At the PW91 level, Ti4Ni7Ge6 [Im-3m] shows a largest on-site spin moment of 0.000 Bohr magnetons.
According to r2SCAN, Li2Fe2B2O7 [P-31c] has a largest on-site spin moment of 3.980 Bohr magnetons.
At the PBE level, Cd3Pr [R-3m] (+1% biaxial strain in the (0001) plane) shows a largest on-site spin moment of 2.173 Bohr magnetons.
At the PBE+U level, manganese sulfide [R-3m] (-3.6% biaxial strain in the (0001) plane) shows a largest on-site spin moment of 4.458 Bohr magnetons. In the lab, unstrained MnS (α, Fm-3m) shows an ordered moment of 5 μB (for Mn, 4.2 K).
According to RPBE, Bi2AlFeO6 [Cm] (on the lattice of Bi2RuFeO6) has a largest on-site spin moment of 3.640 Bohr magnetons.
According to PBE+U, Ba3CoIrO6 [C2/c] has a largest on-site spin moment of 2.650 Bohr magnetons.
According to PBE+U, CsK2Ni2O4 [Cmcm] has a largest on-site spin moment of 1.040 Bohr magnetons.
At the PBE level, SrBaRu2O6 [Fm-3m] (remark: doubtful) shows a largest on-site spin moment of 1.196 Bohr magnetons.
At the LDA level, MnZn3SeTe3 [Amm2] (at 1 GPa) shows a largest on-site spin moment of 4.113 Bohr magnetons.
According to PBE+U, spinel cobalt gallate has a largest on-site spin moment of 2.710 Bohr magnetons.
At the PBE+U level, Mn7HgO12 [R-3] shows a largest on-site spin moment of 3.980 Bohr magnetons.
At the r2SCAN level, Re2O4Cl5 [P1] (-0.75% biaxial strain in the (001) plane) shows a largest on-site spin moment of 0.782 Bohr magnetons.
According to PBE+U, CsAgCrO3 [C2/c] has a largest on-site spin moment of 2.100 Bohr magnetons.
At the r2SCAN level, Ca2OsGaO6 [Fm-3m] (remark: not the ground state) shows a largest on-site spin moment of 1.343 Bohr magnetons.
According to PBE, V2RuB2 [P4/mnc] has a largest on-site spin moment of 0.000 Bohr magnetons.
According to mBJ, Mn2ZrTiO6 [R3] (remark: not the ground state) has a largest on-site spin moment of 4.581 Bohr magnetons.
According to PBE+U, BaSrCo4O8 [Imm2] has a largest on-site spin moment of 2.830 Bohr magnetons.
According to PBE+U, K2Mn2Si2O7 [P-31m] has a largest on-site spin moment of 4.630 Bohr magnetons.
At the r²SCAN+D3(BJ) level, Ba2NdSbO6 [R-3] (-3.6% uniaxial strain along [0001]) (remark: 4f moments left out) shows a largest on-site spin moment of 0.000 Bohr magnetons.
At the r2SCAN level, Sr4CoMoO8 [Cmmm] shows a largest on-site spin moment of 2.710 Bohr magnetons.
At the LDA+U level, PbMnI4 [R-3m] shows a largest on-site spin moment of 4.551 Bohr magnetons.
At the PBE+U level, AgPtMnF6 [Cc] shows a largest on-site spin moment of 4.620 Bohr magnetons.
According to HSE06, VPt2Se6 [C2/m] has a largest on-site spin moment of 1.849 Bohr magnetons.
At the r2SCAN level, Ba3MnNbO7 [Aea2] shows a largest on-site spin moment of 3.750 Bohr magnetons.